| crystal | space group | system | theory | remark | result |
|---|---|---|---|---|---|
| ordered MgS$_{0.5}$Te$_{0.5}$ | No. 156 | (11-20)-plane biaxial strain: +1.2% | GGA-PBE | - | cell volume per atom 29 Å3/atom |
| Hg$_{2}$AsF | No. 160 | under 10 GPa | HSE06+D3(BJ) | - | theoretical bandgap energy 0.0 eV |
| HfZrO4 | P21/m | -1.5% biaxial strain in the (010) plane | GGA-PBEsol | doubtful | m$_{h}$* (harmonic average over directions) 1.649 mₑ |
| Ti3Si3N8 | Pm | - | WC | - | cell volume per atom 12 Å3/atom |